First-principles data

We ran r2SCAN+rVV10 on tris(acetylacetonato)ruthenium adsorbed on a full inhibitor layer of acetic acid (bound by AcOH → C2H3O2* + ½ H2; 7.6 per nm²) on bare (0001) face of ruthenium (surface cell area 1.57 nm²) (remark: not checked against measurements) and found that its molecular adsorption energy (negative if bound) is -0.62 eV.
We ran rev-vdW-DF2//r2SCAN+rVV10 on H2 adsorbed on TiN(111), with a full layer of O in the places of the next N, and H on one O in three, carrying the product of O-H* + MoCp2H2 → O-MoH(C5H5)2* + H2 (surface cell area 0.93 nm²) (remark: not checked against measurements; the precursor's own reaction is doubtful; the reference surface relaxed to a lower form) and found that its molecular adsorption energy (negative if bound) is -0.11 eV.
When HfCl4 adsorbed on a full inhibitor layer of aniline (bound by aniline → C6H6N* + H*; 1.7 per nm²), less one molecule per cell, on bare amorphous HfO₂ surface (surface cell area 1.19 nm²) is calculated with optB88-vdW//r2SCAN+rVV10 (remark: not checked against measurements; one patch of a glass that a learned potential made; the reference layer relaxed to a lower form), the molecular adsorption energy (negative if bound) is -2.81 eV.
When trichloro(cyclopentadienyl)hafnium adsorbed on a full inhibitor layer of acetic acid (bound by AcOH → C2H3O2* + ½ H2; 6.7 per nm²) on bare (111) face of copper (surface cell area 1.48 nm²) is calculated with r2SCAN+rVV10 (remark: not checked against measurements), the molecular adsorption energy (negative if bound) is -0.43 eV.
We ran rev-vdW-DF2//r2SCAN+rVV10 on tetrakis(dimethylamido)hafnium adsorbed on a full inhibitor layer of benzenethiol (bound by PhSH → C6H5S* + ½ H2; 2.0 per nm²), less one molecule per cell, on bare (110) face of tungsten (surface cell area 1.48 nm²) (remark: not checked against measurements) and found that its molecular adsorption energy (negative if bound) is -1.85 eV.
When H2 adsorbed on methylated amorphous SiO2 (a model of SiOCH), with 2.8 Si-CH3 and 1.4 OH per nm², carrying the product of O-H* + Ru(EtCp)(NC4H4) → O-Ru(EtCp)* + pyrrole (1.45 nm² cell) is calculated with HSE06-D3(BJ)//r2SCAN+rVV10 (remark: not checked against measurements; one patch of a glass that a learned potential made; the reference surface relaxed to a lower form; the slab may have a lower form), the molecular adsorption energy (negative if bound) is -0.60 eV.
When H2 adsorbed on hydroxylated monoclinic ZrO2(-111), with 4.5 bridging OH per nm², carrying the product of Ru(dmbd)(CO)3 → Ru(dmbd)(CO)2* + CO (surface cell area 1.33 nm²) is calculated with r2SCAN+rVV10 (remark: not checked against measurements), the molecular adsorption energy (negative if bound) is -0.20 eV.